H⁻ formation from gaseous CHF=CF by electron-induced ion-pair dissociation, leaving C2F2⁺, parent molecule: 1,2-difluorovinyl radical | CCSD(T)//ωB97X-D3(BJ) (remark: not checked against measurements) | thermochemical threshold energy at 0 K 13.10 eV
the gas-phase ion-pair formation e⁻ + aniline → C6H6N⁺ (SMILES [NH]c1ccccc1) + H⁻ + e⁻ | B2GP-PLYP-D3(BJ)//ωB97X-D3(BJ) (remark: not checked against measurements) | thermochemical threshold energy at 0 K 11.26 eV
gas-phase dissociative electron attachment e⁻ + WCpH2 → WCpH⁻ + H | PBE0-D3(BJ)//ωB97X-D3(BJ) (remark: not checked against measurements; a ground state's spin is unsure) | thermochemical threshold energy at 0 K 2.25 eV
gas-phase dissociative electron attachment e⁻ + AsHPh → AsH + Ph⁻ | B2GP-PLYP-D3(BJ)//ωB97X-D3(BJ) (remark: not checked against measurements) | thermochemical threshold energy at 0 K 2.01 eV
gas-phase dissociative electron attachment e⁻ + SiH3(OSiMe3) → SiH3⁻ + OSiMe3 | ωB97M-V//ωB97X-D3(BJ) (remark: not checked against measurements) | thermochemical threshold energy at 0 K 4.06 eV
the gas-phase dissociative electron attachment e⁻ + Zn(SiMe3) → Zn + SiMe3⁻ | B2GP-PLYP-D3(BJ)//ωB97X-D3(BJ) (remark: not checked against measurements) | thermochemical threshold energy at 0 K -0.18 eV
gas-phase dissociative ionization e⁻ + TeEt2 → TeEt + C2H5⁺ + 2 e⁻ | PBE0-D3(BJ)//ωB97X-D3(BJ) (remark: not checked against measurements) | thermochemical threshold energy at 0 K 10.26 eV
gas-phase dissociative ionization e⁻ + V(iPr)Cl3 → VCl3 + iPr⁺ + 2 e⁻ | PBE0-D3(BJ)//ωB97X-D3(BJ) (remark: not checked against measurements) | thermochemical threshold energy at 0 K 8.95 eV
reaction SiH2(SH)(g) + e⁻ → SiH(SH)⁺(g) + H(g) + 2e⁻ | PBE0-D3(BJ)//ωB97X-D3(BJ) (remark: not checked against measurements) | thermochemical threshold energy at 0 K 11.03 eV
gas-phase dissociative ionization e⁻ + Mo(NtBu)Me2 → Mo(NtBu)Me + CH3⁺ + 2 e⁻ | B2GP-PLYP-D3(BJ)//ωB97X-D3(BJ) (remark: not checked against measurements) | thermochemical threshold energy at 0 K 12.44 eV
dissociative ionization of gaseous CF3CH2OCF2CHF2 into CHF2CFOCH2CF3 + F⁺ + 2 e⁻ by electron impact, parent molecule: 1,1,2,2-tetrafluoroethyl 2,2,2-trifluoroethyl ether | PBE0-D3(BJ)//ωB97X-D3(BJ) | thermochemical threshold energy at 0 K 22.49 eV
gas-phase ion-pair formation e⁻ + tmeda → (CH3)2NCH2CH2N(CH2)CH3⁺ + H⁻ + e⁻, parent molecule: tetramethylethylenediamine | ωB97M-V//ωB97X-D3(BJ) (remark: not checked against measurements) | thermochemical threshold energy at 0 K 8.22 eV